Simulation summary

At the r2SCAN level, ZnBe₃ReN₅ in Cc, No. 9 shows a computed band gap of 1.41 eV. At the r2SCAN level, Hf₁₄Sn in R-3, No. 148 shows a density of 12.99 g/cm³, an energy above competing phases of 50 meV/atom, a cohesive energy of 6.18 eV/atom and a states at Fermi level of 1.02 per eV per atom. According to r2SCAN, FeCoNiGe in F-43m has a largest atomic moment of 3.05 μB, a magnetisation of 0.00 T, a size of the spin polarisation at Fermi level of 0.0 % and a lead of parallel spins over the best other order of -10 meV per magnetic atom. At the r²SCAN+rVV10 level, Tl₂AgGaF₆ in R-3, No. 148 shows a shear modulus of 7 GPa and a Young's modulus of 21 GPa. At the r2SCAN level, maricite NaMnPO4 in Pnma (element: Na) shows a mean binding energy of the Na of 3.00 eV per atom, a mean voltage for removing all the Na of 3.00 V, a swelling with the Na, against the emptied crystal of 20.1 %, an energy above rivals with all the Na removed of 14 meV per atom and a specific energy as a cathode for Na of 465 Wh/kg. At the r2SCAN level, W2B in I4/mcm shows a density of 17.09 g/cm³, an energy above competing phases of -13 meV/atom, a cohesive energy of 7.64 eV/atom and a states at Fermi level of 0.54 per eV per atom. In experiments on it, the density is 17.14 g/cm³ (γ, tetragonal). According to r2SCAN, CsPdInF6 in F-43m has a density of 4.92 g/cm³, an energy above competing phases of 72 meV/atom and a cohesive energy of 3.76 eV/atom. At the r²SCANh level, Be₂GeSiN₄ in Pm, No. 6 shows a computed least direct gap of 5.83 eV, a density of 4.18 g/cm³ and an energy above competing phases of 12 meV/atom. According to r2SCAN, Rb₂Au₃Hg in Pmma, No. 51 has a formation energy of -0.28 eV/atom. At the PBE level, K2CuNbSe4 in Fddd shows a formation energy of -0.95 eV/atom. At the r²SCAN+U level, Na2CrF4 in P21/c shows a formation energy of -2.87 eV/atom. According to r²SCAN linear response, mean field, zinc blende CoO (transition: Néel) has a mean-field Néel temperature by linear response of 159 K. According to r²SCAN+U, Fe₂OsO₆ in P-31m, No. 162 has a formation energy of -1.44 eV/atom. According to HSE06, K4NiO4 in I-4 has a net magnetic moment of 0.22 μB/atom. At the r2SCAN level, ThScPd in Pnma, No. 62 shows a formation energy of -0.54 eV/atom. At the HSE06 level, K4PtH2 in R-3m shows a volume of 33.4 Å³/atom.